a Ge dangling bond (backed by three Ge) with added H near the interface of GeO2 on Ge(001) (model 2), 0.0 Å into the Ge from interface 2 | HSE06 (remark: one site in one model; a lower structure may be missing; not checked against measurements) | ΔE_pass (molecular H₂ reference, EF at Ge midgap, negative if exothermic): -0.44 eV
V_O + H near the interface of a-SiO₂ on a-InGaZnO₄ (model 2), 1.8 angstroms inside the SiO₂ (amorphous) from interface 2 | HISS (remark: one site in one model; the passivant doesn't stay bonded at the defect; its depth differs with its charge; not checked against measurements) | reaction energy of passivation with H₂ as the atomic reservoir, EF at midgap of amorphous InGaZnO₄ (negative if exothermic): -1.27 eV
an O vacancy with added 2 H near the interface of amorphous HfO2 on amorphous InGaZn4O7, 0.9 Å into the amorphous InGaZn4O7 from interface 2 | HSE06 (remark: one site in one model; a nearby site is lower; a lower state of another sort isn't counted; a lower structure may be missing; the passivant doesn't stay bonded at the defect; not checked against measurements) | reaction energy of passivation with H₂ as the atomic reservoir, EF at midgap of amorphous InGaZn₄O₇ (negative if exothermic): -3.52 eV
Si dangling bond (backed by three Si) with added H near the interface of nitrided SiO2 on Si(001), depth in Si = 1.4 Å, relative to interface 1 | HISS (remark: one site in one model; a lower structure may be missing; the same calculation in HSE06 missed its lab check) | ΔE_pass (molecular H₂ reference, EF at Si midgap, negative if exothermic): -1.26 eV
V_O with added H near the a-Al₂O₃/a-InGaZnO₄ interface, 1.4 angstroms inside the Al₂O₃ (amorphous) from interface 2 | r2SCAN (remark: one site in one model; a nearby site is lower; a lower state of another sort isn't counted; a lower structure may be missing; the passivant doesn't stay bonded at the defect; includes a wider rearrangement of the stack; its depth differs with its charge; not checked against measurements) | reaction energy of passivation with H₂ as the atomic reservoir, EF at midgap of amorphous InGaZnO₄ (negative if exothermic): -1.12 eV
P on Si's site with added H near the interface of HfO2/SiO2 on Si0.75Ge0.25(001) strained to Si, 3.1 Å into the Si₀.₇₅Ge₀.₂₅ from interface 1, its upper (001) face against SiO₂ | HSE06 (remark: one site in one model; the passivant doesn't stay bonded at the defect; not checked against measurements) | defect passivation energy with a reservoir of H₂ molecules and a mid-gap Fermi level in Si₀.₇₅Ge₀.₂₅ (negative for an exothermic reaction): 0.62 eV
Si_Ga + H near the interface of amorphous HfO₂ on amorphous InGa₃Zn₂O₈, 3.0 angstroms inside the InGa₃Zn₂O₈ (amorphous) from interface 1 | r2SCAN (remark: one site in one model; not checked against measurements) | reaction energy of passivation with H₂ as the atomic reservoir, EF at midgap of amorphous InGa₃Zn₂O₈ (negative if exothermic): -1.75 eV
Sn_In + H near the interface of amorphous Al₂O₃ on amorphous In₃GaZn₂O₈, 0.0 angstroms inside the Al₂O₃ (amorphous) from interface 1 | r2SCAN (remark: one site in one model; not checked against measurements) | reaction energy of passivation with H₂ as the atomic reservoir, EF at midgap of amorphous In₃GaZn₂O₈ (negative if exothermic): -1.40 eV
an O vacancy with added H near the interface of amorphous Al2O3 on bixbyite In2O3(001), 0.1 Å into the amorphous Al2O3 from interface 1 | r2SCAN (remark: one site in one model; a nearby site is lower; a lower state of another sort isn't counted; a lower structure may be missing; the passivant doesn't stay bonded at the defect; not checked against measurements) | reaction energy ΔE for passivation with a reservoir of H₂ molecules and the Fermi level in the middle of the bixbyite In₂O₃ band gap (exothermic if ΔE < 0): -1.26 eV
Mg_In + H near the interface of amorphous HfO₂ on amorphous In₂O₃, 3.0 angstroms inside the In₂O₃ (amorphous) from interface 1 | HSE06 (remark: one site in one model; includes a wider rearrangement of the stack; its depth differs with its charge; not checked against measurements) | reaction energy of passivation with H₂ as the atomic reservoir, EF at midgap of amorphous In₂O₃ (negative if exothermic): -2.81 eV
an As dangling bond (backed by one Al, one Ga and one In) with added H near the interface of Al2O3 on As-terminated In0.5Ga0.5As(001), 1.1 Å into the In0.5Ga0.5As from interface 1, the upper As-terminated (001) face of In0.5Ga0.5As against Al2O3 | r2SCAN (remark: one site in one model; a lower structure may be missing; not checked against measurements) | defect passivation energy with a reservoir of H₂ molecules and a mid-gap Fermi level in In₀.₅Ga₀.₅As (negative for an exothermic reaction): -0.31 eV
an O vacancy with added 2 H near the interface of amorphous HfO2 on amorphous In3GaZn2O8, 0.5 Å into the amorphous In3GaZn2O8 from interface 2 | HSE06 (remark: one site in one model; the defect moves or rebonds away from this site; a lower structure may be missing; the passivant doesn't stay bonded at the defect; its depth differs with its charge; not checked against measurements) | reaction energy of passivation with H₂ as the atomic reservoir, EF at midgap of amorphous In₃GaZn₂O₈ (negative if exothermic): -2.56 eV
Ge dangling bond (backed by two Si and one Ge) with added H near the interface of SiO2 on relaxed Si0.75Ge0.25(001), 0.9 Å from interface 1 on the Si₀.₇₅Ge₀.₂₅ side | r2SCAN (remark: one site in one model; a lower structure may be missing; the same calculation in HSE06 missed its lab check) | defect passivation energy with a reservoir of H₂ molecules and a mid-gap Fermi level in Si₀.₇₅Ge₀.₂₅ (negative for an exothermic reaction): -0.89 eV
a Si vacancy with added 3 H near the interface of SiO2 on the polar faces of 4H-SiC, 3.2 Å into the 4H-SiC from interface 1, the Si face, (0001), of 4H-SiC against SiO2 | r2SCAN (remark: one site in one model; not checked against measurements) | reaction energy ΔE for passivation with H₂ molecules as the atom reservoir (ΔE < 0 if exothermic, EF at midgap in 4H-SiC): -5.20 eV
a Si dangling bond (backed by two Si and one Ge) with added H near the interface of HfO2/SiO2 on Si0.5Ge0.5(001) strained to Si, 0.6 Å into the Si0.5Ge0.5 from interface 1, the upper (001) face of Si0.5Ge0.5 against SiO2 | HSE06 (remark: one site in one model; a lower structure may be missing; this method missed its lab check) | defect passivation energy with a reservoir of H₂ molecules and a mid-gap Fermi level in Si₀.₅Ge₀.₅ (negative for an exothermic reaction): -1.12 eV
an N dangling bond (backed by two Si) with added H near the interface of Si2N2O on Si(001), 4.6 Å into the amorphous Si2N2O from interface 1 | HISS (remark: one site in one model; a lower structure may be missing; not checked against measurements) | ΔE_pass (molecular H₂ reference, EF at Si midgap, negative if exothermic): -1.67 eV